r2SCAN+rVV10 shifted to the HSE06 gap gives C14H12O2Se (C2/c) a lowest photon energy with direct absorption coefficient α_dir ≥ 1 μm⁻¹ of 5.01 eV, a computed offset of the absorption onset above the band gap of 0.04 eV, a lowest photon energy with direct absorption coefficient α_dir ≥ 10 μm⁻¹ of 5.15 eV, an α_direct at λ = 589 nm of 0.00 per μm and a photovoltaic efficiency limit of a 0.5 μm film from direct optical transitions of 0.0 %.
r2SCAN+U shifted to the HSE06 gap predicts that Sr₃Cr(BO₃)₃ (R3̄, rhombohedral) has a lowest photon energy with direct absorption coefficient α_dir ≥ 1 μm⁻¹ of 4.97 eV, a computed offset of the absorption onset above the band gap of 0.10 eV, a lowest photon energy with direct absorption coefficient α_dir ≥ 10 μm⁻¹ of 6.33 eV, an α_direct at λ = 589 nm of 0.00 per μm and a photovoltaic efficiency limit of a 0.5 μm film from direct optical transitions of 0.0 %.
r2SCAN+rVV10 shifted to the HSE06 gap gives C12H12N4S2 (P21/c) a lowest photon energy with direct absorption coefficient α_dir ≥ 1 μm⁻¹ of 3.92 eV, a computed offset of the absorption onset above the band gap of 0.12 eV, a lowest photon energy with direct absorption coefficient α_dir ≥ 10 μm⁻¹ of 4.52 eV, an α_direct at λ = 589 nm of 0.00 per μm and a photovoltaic efficiency limit of a 0.5 μm film from direct optical transitions of 0.1 %.
r2SCAN+U+rVV10 shifted to the HSE06 gap gives C₅H₆MnN₂O₆ (P2₁/c, monoclinic) a lowest photon energy with direct absorption coefficient α_dir ≥ 1 μm⁻¹ of 4.05 eV, a computed offset of the absorption onset above the band gap of 0.03 eV, a lowest photon energy with direct absorption coefficient α_dir ≥ 10 μm⁻¹ of 5.19 eV, an α_direct at λ = 589 nm of 0.00 per μm and a photovoltaic efficiency limit of a 0.5 μm film from direct optical transitions of 0.0 %.
r2SCAN shifted to the HSE06 gap gives Ba₂Y₂O₅ (P4/mmm, tetragonal) a lowest photon energy with direct absorption coefficient α_dir ≥ 1 μm⁻¹ of 4.47 eV, a computed offset of the absorption onset above the band gap of 0.92 eV, a lowest photon energy with direct absorption coefficient α_dir ≥ 10 μm⁻¹ of 5.29 eV, an α_direct at λ = 589 nm of 0.00 per μm and a photovoltaic efficiency limit of a 0.5 μm film from direct optical transitions of 0.0 %.
r2SCAN shifted to the HSE06 gap gives KPaTeO₆ (P3̄1c, trigonal) a lowest photon energy with direct absorption coefficient α_dir ≥ 1 μm⁻¹ of 4.60 eV, a computed offset of the absorption onset above the band gap of 0.07 eV, a lowest photon energy with direct absorption coefficient α_dir ≥ 10 μm⁻¹ of 5.35 eV, an α_direct at λ = 589 nm of 0.00 per μm and a photovoltaic efficiency limit of a 0.5 μm film from direct optical transitions of 0.0 %.
r2SCAN+rVV10 shifted to the HSE06 gap gives C7H9CuNO7P2 (P-1) a lowest photon energy with direct absorption coefficient α_dir ≥ 1 μm⁻¹ of 3.61 eV, a computed offset of the absorption onset above the band gap of 0.03 eV, a lowest photon energy with direct absorption coefficient α_dir ≥ 10 μm⁻¹ of 4.10 eV, an α_direct at λ = 589 nm of 0.00 per μm and a photovoltaic efficiency limit of a 0.5 μm film from direct optical transitions of 0.7 %.
r2SCAN shifted to the HSE06 gap gives HfGeO4 (I41/a) a lowest photon energy with direct absorption coefficient α_dir ≥ 1 μm⁻¹ of 6.44 eV, a computed offset of the absorption onset above the band gap of 0.23 eV, a lowest photon energy with direct absorption coefficient α_dir ≥ 10 μm⁻¹ of 6.62 eV, an α_direct at λ = 589 nm of 0.00 per μm and a photovoltaic efficiency limit of a 0.5 μm film from direct optical transitions of 0.0 %.
r2SCAN+rVV10 shifted to the HSE06 gap gives RbCeGeS₄ (P2₁/m, monoclinic) a lowest photon energy with direct absorption coefficient α_dir ≥ 1 μm⁻¹ of 3.38 eV, a computed offset of the absorption onset above the band gap of 0.18 eV, a lowest photon energy with direct absorption coefficient α_dir ≥ 10 μm⁻¹ of 5.42 eV, an α_direct at λ = 589 nm of 0.00 per μm and a photovoltaic efficiency limit of a 0.5 μm film from direct optical transitions of 0.6 %.
r2SCAN shifted to the HSE06 gap predicts that CsPrMo₂O₈ (Pccm, orthorhombic) (remark: 4f levels left out) has a lowest photon energy with direct absorption coefficient α_dir ≥ 1 μm⁻¹ of 5.42 eV, a computed offset of the absorption onset above the band gap of 0.32 eV, a lowest photon energy with direct absorption coefficient α_dir ≥ 10 μm⁻¹ of 5.55 eV, an α_direct at λ = 589 nm of 0.00 per μm and a photovoltaic efficiency limit of a 0.5 μm film from direct optical transitions of 0.0 %.
r2SCAN shifted to the HSE06 gap predicts that Al4Si2O8(OH)F3 (Pc) has a lowest photon energy with direct absorption coefficient α_dir ≥ 1 μm⁻¹ of 8.38 eV, a computed offset of the absorption onset above the band gap of 0.51 eV, a lowest photon energy with direct absorption coefficient α_dir ≥ 10 μm⁻¹ of 9.39 eV, an α_direct at λ = 589 nm of 0.00 per μm and a photovoltaic efficiency limit of a 0.5 μm film from direct optical transitions of 0.0 %.
r2SCAN shifted to the HSE06 gap with spin–orbit coupling predicts that YOAt (P4/nmm, tetragonal) has a lowest photon energy with direct absorption coefficient α_dir ≥ 1 μm⁻¹ of 3.23 eV, a computed offset of the absorption onset above the band gap of 0.31 eV, a lowest photon energy with direct absorption coefficient α_dir ≥ 10 μm⁻¹ of 4.02 eV, an α_direct at λ = 589 nm of 0.00 per μm and a photovoltaic efficiency limit of a 0.5 μm film from direct optical transitions of 2.5 %.
r2SCAN+rVV10 shifted to the HSE06 gap predicts that Cs₃RbBr₄ (Cmmm, orthorhombic) has a lowest photon energy with direct absorption coefficient α_dir ≥ 1 μm⁻¹ of 5.54 eV, a computed offset of the absorption onset above the band gap of 0.02 eV, a lowest photon energy with direct absorption coefficient α_dir ≥ 10 μm⁻¹ of 6.18 eV, an α_direct at λ = 589 nm of 0.00 per μm and a photovoltaic efficiency limit of a 0.5 μm film from direct optical transitions of 0.0 %.
r2SCAN shifted to the HSE06 gap gives anatase TiO₂ a lowest photon energy with direct absorption coefficient α_dir ≥ 1 μm⁻¹ of 3.99 eV, a computed offset of the absorption onset above the band gap of 0.35 eV, a lowest photon energy with direct absorption coefficient α_dir ≥ 10 μm⁻¹ of 4.13 eV, an α_direct at λ = 589 nm of 0.00 per μm and a photovoltaic efficiency limit of a 0.5 μm film from direct optical transitions of 0.0 %.
r2SCAN+rVV10 shifted to the HSE06 gap gives C₁₄H₂₄LiP (P1̄, triclinic) a lowest photon energy with direct absorption coefficient α_dir ≥ 1 μm⁻¹ of 5.48 eV, a computed offset of the absorption onset above the band gap of 0.16 eV, a lowest photon energy with direct absorption coefficient α_dir ≥ 10 μm⁻¹ of 5.85 eV, an α_direct at λ = 589 nm of 0.00 per μm and a photovoltaic efficiency limit of a 0.5 μm film from direct optical transitions of 0.0 %.
r2SCAN+rVV10 shifted to the HSE06 gap predicts that NaTlCaBr₄ (Imma, orthorhombic) has a lowest photon energy with direct absorption coefficient α_dir ≥ 1 μm⁻¹ of 4.81 eV, a computed offset of the absorption onset above the band gap of 0.18 eV, a lowest photon energy with direct absorption coefficient α_dir ≥ 10 μm⁻¹ of 4.96 eV, an α_direct at λ = 589 nm of 0.00 per μm and a photovoltaic efficiency limit of a 0.5 μm film from direct optical transitions of 0.0 %.